DFT results

[DFT (LDA)] neutral 180° wall between polar domains in SnS-structured monolayer SnGeSe2 (top Ge–Se, bottom Sn–Se), started on a row with a lower metal, two walls per 6 cells (remark: not checked against measurements; the wall may be at a saddle, and functionals differ widely): DW energy EDW (negative if the striped state is preferred) = 25.78 meV/Å, maximum polar displacement between domain walls normalized to the single-domain value = 0.90
[r2SCAN+rVV10] an uncharged 180° domain wall in an SnS-type monolayer of Ge2SSe (Ge and S above, Ge and Se below), started on a row with a lower metal, two walls per 10 cells (remark: not checked against measurements; the wall may be at a saddle, and functionals differ widely): DW energy EDW (negative if the striped state is preferred) = 191.53 meV/Å, domain wall thickness from the maximum gradient between adjacent rows = 4.0 Å, maximum polar displacement between domain walls normalized to the single-domain value = 1.05
[DFT (LDA)] neutral 180° wall between polar domains in SnS-structured monolayer PbGeSe2 (top Ge–Se, bottom Pb–Se), inter-row starting position, two domain walls per 10 cells (remark: not checked against measurements; the wall may be at a saddle, and functionals differ widely): DW energy EDW (negative if the striped state is preferred) = 34.75 meV/Å, domain wall thickness from the maximum gradient between adjacent rows = 4.3 Å, maximum polar displacement between domain walls normalized to the single-domain value = 1.02
[DFT-PBEsol] neutral 180° wall between polar domains in SnS-structured monolayer PbGeTe2 (top Ge–Te, bottom Pb–Te), started on a row with a lower metal, two walls per 10 cells (remark: not checked against measurements; the wall may be at a saddle, and functionals differ widely): DW energy EDW (negative if the striped state is preferred) = 27.75 meV/Å, domain wall thickness from the maximum gradient between adjacent rows = 6.3 Å, maximum polar displacement between domain walls normalized to the single-domain value = 0.99